{"compound": "willemite-II silicon nitride", "system": "neutral silicon vacancy (V_{Si}), 28-atom simulation cell", "experiment": "undoped Si3N4 (amorphous): band gap 5.0 eV (approximate value)", "method": "DFT-HSE06", "computed widest gap near the Fermi level [eV]": 3.058, "computed gap between filled and empty levels [eV]": 1.461, "net spin moment of the cell [μB]": 4, "largest spin moment on one atom [μB]": 0.526}
{"compound": "ordered Mg0.5Zn0.5O", "space_group": "Pmc2_1", "system": "(010) surface, slab thickness = 5.6 Å", "method": "MACE-MPA-0+D3(BJ) (machine-learned potential)", "surface energy [J/m2]": 1.51}
{"compound": "titanium disulfide (TiS2)", "space_group": "P-3m1", "system": "two-dimensional crystal, 1L", "method": "r²SCAN+rVV10", "electron affinity [eV]": 5.78}
{"compound": "In3Al2As2Sb3", "space_group": "R3m", "method": "PET-MAD-S 1.6 (machine-learned potential)", "volume [Å³/atom]": 29.9}
{"compound": "Ti2SnGeO8", "space_group": "Immm", "method": "DFT-r2SCAN", "transverse speed of sound in a polycrystal [km/s]": 4.588, "elastic Debye temperature [K]": 693.9}
{"compound": "AlGa2As3", "space_group": "P3m1", "system": "(11-20) surface, slab thickness = 8.0 Å", "method": "PET-OMat-S (machine-learned potential)", "surface energy [J/m2]": 0.60}
{"compound": "rock-salt GaN", "space_group": "Fm-3m", "system": "(001) surface, 12.7 Å film", "experiment": "bulk GaN (wurtzite, P63mc): band gap 3.3 eV", "method": "HSE06@PBE", "computed band gap [eV]": 1.19}
{"compound": "SiGeCO6", "space_group": "P2", "method": "DFT-PBE", "formation energy [eV/atom]": -1.65}
{"compound": "Zr2TaC", "space_group": "P6_3/mmc", "system": "neutral carbon vacancy (V_{C}), 32-atom simulation cell", "method": "DFT-r2SCAN", "density of states within about 0.4 eV of the Fermi level [states/eV per atom]": 0.778}
{"compound": "In2GaAlP4", "space_group": "P3m1", "system": "neutral phosphorus vacancy (V_{P}) (next to 3 Al and 1 In), 32-atom simulation cell", "method": "HSE03", "remark": "doubtful", "net spin moment of the cell [μB]": 0.500, "largest spin moment on one atom [μB]": 0.036}
{"compound": "ordered Mg0.75Zn0.25O", "space_group": "C2/m", "system": "neutral antisite zinc on the magnesium sublattice (Zn_{Mg}) (site 1 of 2), supercell size: 32 atoms, reference: pure elements", "method": "PET-OMat-S+D3(BJ) (machine-learned potential)", "formation energy [eV]": 2.99}
{"compound": "W2MoS4Se2", "space_group": "Cm", "method": "MACE-MPA-0+D3(BJ) (machine-learned potential)", "bulk modulus [GPa]": 72}
{"compound": "Pb2MgSeTe2", "space_group": "I4mm", "system": "(110) surface, slab thickness = 6.3 Å", "method": "DFT-r2SCAN", "electron affinity [eV]": 3.71}
{"compound": "ordered In0.5Al0.5N", "space_group": "P3m1", "system": "(11-20) surface, slab thickness = 6.6 Å", "method": "DFT-PBEsol", "mean distance to the nearest neighbour [Å]": 1.932, "distance between the film's outermost nuclei [Å]": 5.534, "shortest distance between two atoms [Å]": 1.783}
{"compound": "delta-molybdenum mononitride", "space_group": "P6_3mc", "system": "carbon at the nitrogen position (C_{N}) (site 2 of 2), 1 out of 16", "method": "DFT (LDA)", "density of states within about 0.4 eV of the Fermi level [states/eV per atom]": 0.425}
{"compound": "Si2CN4", "space_group": "Aea2", "system": "neutral silicon vacancy (V_{Si}), 28-atom simulation cell", "method": "HSE06@PBE", "computed widest gap near the Fermi level [eV]": 4.014, "computed gap between filled and empty levels [eV]": 0.284, "net spin moment of the cell [μB]": 4, "largest spin moment on one atom [μB]": 0.301}